formula; system; method; remark; thermochemical threshold Eth(0 K) [eV]
the gas-phase dissociative electron attachment e⁻ + PbS → Pb + S⁻; -; B2GP-PLYP-D3(BJ)//ωB97X-D3(BJ); "not checked against measurements; an atom's spin-orbit lowering may be too small"; 1.88
ion-pair production in the gas phase (e + PdOCl → PdO⁺ + Cl⁻ + e); -; B2GP-PLYP-D3(BJ)//ωB97X-D3(BJ); not checked against measurements; 8.57
gas-phase dissociative electron attachment e⁻ + ZnEt(iBu) → ZnEt⁻ + iBu; -; ωB97M-V//ωB97X-D3(BJ); not checked against measurements; 2.17
dissociation of an isolated P(O)H molecule into PH and O⁻ upon capture of a free electron; -; PBE0-D3(BJ)//ωB97X-D3(BJ); not checked against measurements; 4.21
gas-phase dissociative electron attachment e⁻ + NiF(acac) → Ni(acac)⁻ + F; acac: acetylacetonato; r²SCAN-D4//ωB97X-D3(BJ); not checked against measurements; 4.29
gas-phase dissociative ionization e⁻ + SiHMe(OEt)2 → SiMe(OEt)2 + H⁺ + 2 e⁻; -; ωB97M-V//ωB97X-D3(BJ); not checked against measurements; 17.56
the gas-phase dissociative ionization e⁻ + AlPhCl2 → AlPhCl⁺ + Cl + 2 e⁻; -; r²SCAN-D4//ωB97X-D3(BJ); not checked against measurements; 11.95
gas-phase dissociative electron attachment e⁻ + MoCpMe → MoMe⁻ + Cp; -; PBE0-D3(BJ)//ωB97X-D3(BJ); not checked against measurements; 2.79
ion-pair production in the gas phase (e + NbI₅ → NbI₄⁺ + I⁻ + e); -; r²SCAN-D4//ωB97X-D3(BJ); not checked against measurements; 5.45
gas-phase dipolar dissociation e⁻ + TeH → Te⁺ + H⁻ + e⁻; -; ωB97M-V//ωB97X-D3(BJ); not checked against measurements; 10.97
gas-phase dissociative ionization e⁻ + ZrEtCl3 → ZrEtCl2⁺ + Cl + 2 e⁻; -; B2GP-PLYP-D3(BJ)//ωB97X-D3(BJ); not checked against measurements; 11.88
dissociation of an isolated SiHF₃ molecule into SiF₃ and H⁻ upon capture of a free electron; -; B2GP-PLYP-D3(BJ)//ωB97X-D3(BJ); not checked against measurements; 3.67
gas-phase dissociative ionization e⁻ + Sb(iPr)Cl2 → SbCl2 + iPr⁺ + 2 e⁻; -; B2GP-PLYP-D3(BJ)//ωB97X-D3(BJ); not checked against measurements; 9.61
the gas-phase dissociative electron attachment e⁻ + SnCl2I2 → SnCl2I + I⁻; -; PBE0-D3(BJ)//ωB97X-D3(BJ); not checked against measurements; -0.62
ionizing collision of an electron with a free SiHBr molecule producing SiH + Br⁺ + 2e; -; PBE0-D3(BJ)//ωB97X-D3(BJ); not checked against measurements; 15.50
electron attachment to an isolated MgI(NH₂) molecule with dissociation into neutral MgI and the NH₂⁻ anion; -; PBE0-D3(BJ)//ωB97X-D3(BJ); not checked against measurements; 2.77